First-principles data

| compound | space group | case | method | remark | result |
|---|---|---|---|---|---|
| HfO2 on GaAs(110) | - | Ga atom (bonded to 4 As at 2.47 to 2.49 Å; 2.8 Å into the GaAs from the interface) in a stack | PBEsol ΔSCF on HSE06 geometries | atoms' shifts narrowly missed their lab check; one small model of the interface | Ga 2p CLS vs. mean BE inside GaAs -0.02 eV; initial-state component of the gallium 2p chemical shift from the mean peak position inside the GaAs -0.08 eV; Ga 2p final-state shift vs. the mean BE inside the GaAs layer 0.06 eV |
| InGaZnO4 | P2/m | Ga on Zn's site next to a vacancy of Zn, Ga and Zn ordered in rows, charge -1, atom: Ga with 5 O at 1.88 to 2.03 Å, part of the defect | r2SCAN ΔSCF | such values missed their lab check, which had only other elements | binding-energy shift of the Ga 2p photoemission peak from its position in the defect-free material -0.24 eV; initial-state contribution to the Ga 2p core-level shift relative to the perfect crystal -0.27 eV; ΔE_B(Ga 2p) due to final-state effects (vs. the pristine host) 0.03 eV |
| a-Al2O3-coated a-InGaZnO4 | - | Ga atom (bonded to 3 O at 1.78 to 1.95 Å and 1 N at 1.93 Å; bonded to the added N; 4.1 Å into the amorphous InGaZnO4 from the interface) at an O vacancy with added N (charge +2; spin moment 1 μB; 2.6 Å into the amorphous InGaZnO4 from the interface) in a stack | r2SCAN ΔSCF on HSE06 geometries | atoms' shifts narrowly missed their lab check; one small model of the interface; the mean of any spin-split line; includes a wider rearrangement of the stack; atoms move off their sites | Ga 2p binding energy shift relative to the average inside the defect-free amorphous InGaZnO4 0.23 eV |
| amorphous GaZnO_x (Ga/Zn = 1/1) | - | Ga atom (with a share of the trapped electrons; neighbours O at 1.82, 1.90 and 1.90 Å; nearest metal Ga at 2.36 Å; 1.72 Å from the defect) at an O vacancy (charge 0; the missing O was bonded to 3 Ga; nearest metals Ga at 1.5 Å, Ga at 1.7 Å, Ga at 2.7 Å, Zn at 3.1 Å and Zn at 3.2 Å) | HSE06 ΔSCF on r2SCAN geometries | not checked against measurements; a learned potential made the glass | E_B(Ga 2p) − ⟨E_B(Ga 2p, defect-free film)⟩ -0.65 eV |
| am-Ga2O3 | - | Ga atom (neighbours O at 1.84, 1.86, 1.89 and 1.90 Å; nearest metal Ga at 3.18 Å), quenched, defect-free, sample ID 3 | LAK ΔSCF on r2SCAN geometries | not checked against measurements; a learned potential made the glass | E_B(Ga 2p) − ⟨E_B(Ga 2p, defect-free film)⟩ 0.03 eV |
| amorphous In-Ga-Zn-O (In:Ga:Zn = 1:2:1) | - | Ga atom (with a share of the trapped electrons; neighbours O at 1.84, 1.86 and 1.91 Å; nearest metal Zn at 2.57 Å; 1.65 Å from the defect) at an O vacancy (charge 0; the missing O was bonded to 2 Ga and 1 Zn; nearest metals Zn at 1.6 Å, Ga at 1.6 Å, Ga at 1.6 Å, Ga at 3.1 Å and Ga at 3.3 Å) | HSE06 ΔSCF on r2SCAN geometries | not checked against measurements; a learned potential made the glass | E_B(Ga 2p) − ⟨E_B(Ga 2p, defect-free film)⟩ -0.04 eV |
| amorphous In-Ga-Zn-O (In:Ga:Zn = 3:1:2) | - | Ga atom (neighbours O at 1.83, 1.83, 1.88 and 1.90 Å; nearest metal In at 3.01 Å), quenched, defect-free, sample ID 7 | HSE06 ΔSCF on r2SCAN geometries | not checked against measurements; a learned potential made the glass | E_B(Ga 2p) − ⟨E_B(Ga 2p, defect-free film)⟩ 0.02 eV |
| epitaxial Al0.25Ga0.75N on GaN(0001) with no misfit strain relaxation | - | Ga atom (bonded to 4 N at 1.95 to 1.97 Å; 3.4 Å from the defect's centre; 6.1 Å into the Al0.25Ga0.75N from the interface at the N face (000-1) of GaN) at interstitial H (charge +1; 4.9 Å into the Al0.25Ga0.75N from the interface at the N face (000-1) of GaN) in a stack | r2SCAN ΔSCF on HSE06 geometries | atoms' shifts narrowly missed their lab check; one small model of the interface; the alloy is an ordered stand-in | Ga 2p CLS vs. the same atom with the defect absent 0.36 eV |